DFT results

MgSeTe₂Zn₂ (No. 71) was studied in PBEsol, where its electronic density of states near the Fermi level (within about 0.2 eV) equals 0.285 states/eV per atom. Within PBEsol, tin telluride (No. 194) is found to have an electronic density of states near the Fermi level (within about 0.2 eV) of 0.199 states/eV per atom and a Fermi-surface average of v_F of 6.667 10⁵ m/s. Within WC, GeMnZn (No. 129) (at the lattice parameters of MgMnGe) is found to have an electronic density of states near the Fermi level (within about 0.2 eV) of 0.499 states/eV per atom, a spin polarisation in the vicinity of the Fermi level of -38.70 % and a maximum local spin moment of 2.414 Bohr magnetons. Within OFR2, BaSbAs (P21/m) (-0.5% uniaxial strain along [001]) (remark: doubtful) is found to have an electronic density of states near the Fermi level (within about 0.2 eV) of 0.317 states/eV per atom. Within r2SCAN, Ge₂SmZn₂ (No. 139) is found to have an electronic density of states near the Fermi level (within about 0.2 eV) of 0.851 states/eV per atom, a spin polarisation in the vicinity of the Fermi level of 72.22 % and a maximum local spin moment of 5.440 Bohr magnetons. Within HSE06, NiOSr₃ (No. 221) is found to have an electronic density of states near the Fermi level (within about 0.2 eV) of 0.380 states/eV per atom. Within LDA, CoCu₃Sc₄ (No. 123) ((001)-plane biaxial strain: -2.4%) is found to have an electronic density of states near the Fermi level (within about 0.2 eV) of 0.768 states/eV per atom, a spin polarisation in the vicinity of the Fermi level of 0.04 % and a mean in-plane stress (negative in compression) of -3.191 GPa. Within r2SCAN, OsSn2 (I4/mcm) (+3% uniaxial strain along [100]) (remark: doubtful: the cell's symmetry or starting geometry may have kept it from a lower structure) is found to have an electronic density of states near the Fermi level (within about 0.2 eV) of 0.819 states/eV per atom, an E_strained − E_unstrained of 10.94 meV atom⁻¹ and a uniaxial stress (tension positive) of 5.420 GPa. CV₂ (No. 164) (under uniaxial strain of +2.4% in the [0001] direction, other dimensions fixed) was studied in r2SCAN, where its electronic density of states near the Fermi level (within about 0.2 eV) equals 0.399 states/eV per atom, its Fermi-surface average of v_F equals 2.337 10⁵ m/s, its E_strained − E_unstrained equals 8.861 meV atom⁻¹ and its uniaxial stress (tension positive) equals 10.63 GPa. Within TASK, Nb₂Ti₃V₄ (No. 164) is found to have an electronic density of states near the Fermi level (within about 0.2 eV) of 1.169 states/eV per atom. AgSe (No. 87) (uniaxial strain ε = +2.4% along [001]) was studied in TASK, where its electronic density of states near the Fermi level (within about 0.2 eV) equals 0.328 states/eV per atom. Within PBEsol, ZnV2Se4 (C2/m) (+0.5% biaxial strain in the (001) plane) is found to have an electronic density of states near the Fermi level (within about 0.2 eV) of 0.503 states/eV per atom, an E_strained − E_unstrained of 0.290 meV atom⁻¹ and a mean in-plane stress (negative in compression) of 0.706 GPa. Cd₂Mg₃Pd₄ (No. 164) (at the lattice parameters of Mg₃Pd₄In₂) was studied in r2SCAN, where its electronic density of states near the Fermi level (within about 0.2 eV) equals 0.335 states/eV per atom, its c11 equals 162.7 GPa, its c12 equals 78.71 GPa, its c13 equals 56.02 GPa, its c33 equals 144.8 GPa and its c44 equals 19.90 GPa. CaIrRh₃Sr (No. 160) ((112̄0)-plane biaxial strain: +3%) was studied in optB88-vdW, where its electronic density of states near the Fermi level (within about 0.2 eV) equals 1.128 states/eV per atom. Within PBEsol, InPt₃ (No. 139) (uniaxial strain ε = +1.6% along [110]) is found to have an electronic density of states near the Fermi level (within about 0.2 eV) of 0.883 states/eV per atom, a Fermi-surface average of v_F of 3.304 10⁵ m/s, an E_strained − E_unstrained of 1.741 meV atom⁻¹ and a uniaxial stress (tension positive) of 2.061 GPa. Within HSE06, Al4N2AsSb (Pmm2) is found to have an electronic density of states near the Fermi level (within about 0.2 eV) of 0.136 states/eV per atom.